Computed values

1. Re₃Te₈Cl₃ (space group P2₁2₁2): r²SCAN+rVV10 energy above hull 0.0 meV/atom, cohesive energy 3.78 eV/atom, density 6.70 g/cm³, formation energy with spin-orbit coupling -0.336 eV/atom